Task: estimate the PBE0-D3(BJ) on r²SCAN+rVV10 geometries result for the reaction Si-O + H2O → Si-OH + H-O of one molecule with one Si-O bond in glassy SiO_x at x = 1.75 (Si<sub>40</sub>O<sub>70</sub> structural model) (at one 1.62 Å bond picked as typical, with the attacked Si bonded to 4 O, and the leaving O to 2 Si at an angle of 125° to the bond) (remark: the glass is a bond-switching model).
Answer: theoretical Γ-point band gap of the cell before the molecule is introduced 6.75 eV, theoretical Γ-point band gap of the supercell in the pre-reaction complex 6.73 eV and theoretical E<sub>g</sub> (supercell, Γ, product state) 6.66 eV

Task: estimate the PBE0-D3(BJ) on r²SCAN+rVV10 geometries result for the reaction B-N + H2 → B-H + H-N of one molecule with one B-N bond in sp²-hybridized amorphous BN (at one 1.46 Å bond picked as typical, with the attacked B bonded to 3 N, and the leaving N to 3 B at angles of 119° and 129° to the bond) (remark: the glass is a bond-switching model; the attacked bond doesn't fully break).
Answer: theoretical E<sub>LUMO</sub> − E<sub>HOMO</sub> at Γ for the TS cell 3.99 eV and theoretical E<sub>g</sub> (supercell, Γ, product state) 3.91 eV

Q: What does PBE0-D3(BJ) on r²SCAN+rVV10 geometries give for the reaction Si-O + H2 → Si-H + H-O of one molecule with one Si-O bond in vitreous HfSiO<sub>4</sub> (at one 1.59 Å bond picked for a low transition state, with the attacked Si bonded to 4 O, and the leaving O to 1 Si and 1 Hf at an angle of 103° to the bond) (remark: a learned potential made the glass; the attacked bond doesn't fully break)?
A: The theoretical E<sub>LUMO</sub> − E<sub>HOMO</sub> at Γ for the TS cell is 6.29 eV and the theoretical E<sub>g</sub> (supercell, Γ, product state) is 6.54 eV.

Q: What does PBE0-D3(BJ) on r²SCAN+rVV10 geometries give for the reaction Si-O + HF → Si-F + H-O of one molecule with one Si-O bond in Si<sub>30</sub>C<sub>10</sub>O<sub>55</sub>H<sub>30</sub> model of organosilicate glass (SiCOH) with a methyl-to-silicon ratio of 1:3 (at one 1.63 Å bond picked for a low product, with the attacked Si bonded to 3 O and 1 C, and the leaving O to 2 Si at an angle of 151° to the bond) (remark: the glass is a bond-switching model)?
A: The theoretical Γ-point band gap of the cell before the molecule is introduced is 8.00 eV, the theoretical Γ-point band gap of the supercell in the pre-reaction complex is 7.91 eV, the theoretical E<sub>LUMO</sub> − E<sub>HOMO</sub> at Γ for the TS cell is 7.86 eV and the theoretical E<sub>g</sub> (supercell, Γ, product state) is 8.00 eV.

Task: estimate the PBE0-D3(BJ) on r²SCAN+rVV10 geometries result for the reaction Si-O + NH3 → Si-NH2 + H-O of one molecule with one Si-O bond in amorphous silicon oxycarbide with 9% C and no H (modelled as Si42C10O64) (at one 1.68 Å bond picked for a low transition state and for a low product, with the attacked Si bonded to 3 O and 1 C, and the leaving O to 2 Si at an angle of 125° to the bond) (remark: the glass is a bond-switching model).
Answer: theoretical Γ-point band gap of the cell before the molecule is introduced 7.16 eV, theoretical Γ-point band gap of the supercell in the pre-reaction complex 7.16 eV, theoretical E<sub>LUMO</sub> − E<sub>HOMO</sub> at Γ for the TS cell 7.14 eV and theoretical E<sub>g</sub> (supercell, Γ, product state) 7.36 eV

Task: estimate the PBE0-D3(BJ) on r²SCAN+rVV10 geometries result for the reaction Al-O + H2S → Al-SH + H-O of one molecule with one Al-O bond in vitreous Al<sub>2</sub>O<sub>3</sub> (at one 1.75 Å bond picked as typical, with the attacked Al bonded to 4 O, and the leaving O to 3 Al at angles of 123° and 132° to the bond) (remark: a learned potential made the glass).
Answer: theoretical Γ-point band gap of the cell before the molecule is introduced 6.23 eV and theoretical Γ-point band gap of the supercell in the pre-reaction complex 5.91 eV

Task: estimate the PBE0-D3(BJ) on r²SCAN+rVV10 geometries result for the reaction Si-CH3 + NH3 → Si-NH2 + CH4 of one molecule with one Si-CH3 bond in hydrogenated amorphous SiCN with 39 atomic percent hydrogen (simulated as Si<sub>36</sub>N<sub>22</sub>C<sub>28</sub>H<sub>54</sub>) (at one 1.87 Å bond picked as typical, with the attacked Si bonded to 1 N and 3 C, and the leaving C to 3 H and 1 Si at angles of 105°, 113° and 116° to the bond) (remark: the glass is a bond-switching model).
Answer: theoretical Γ-point band gap of the cell before the molecule is introduced 5.46 eV, theoretical Γ-point band gap of the supercell in the pre-reaction complex 5.08 eV, theoretical E<sub>LUMO</sub> − E<sub>HOMO</sub> at Γ for the TS cell 4.30 eV and theoretical E<sub>g</sub> (supercell, Γ, product state) 5.46 eV

Task: estimate the PBE0-D3(BJ) on r²SCAN+rVV10 geometries result for the reaction Si-N + HF → Si-F + H-N of one molecule with one Si-N bond in Si<sub>40</sub>O<sub>40</sub>N<sub>18</sub>C<sub>10</sub>H<sub>14</sub> model of amorphous SiOCN with 11 at.% hydrogen (at one 1.73 Å bond picked for a low transition state, with the attacked Si bonded to 2 O, 1 N and 1 C, and the leaving N to 3 Si at angles of 107° and 135° to the bond) (remark: the glass is a bond-switching model).
Answer: theoretical Γ-point band gap of the cell before the molecule is introduced 6.67 eV and theoretical Γ-point band gap of the supercell in the pre-reaction complex 6.70 eV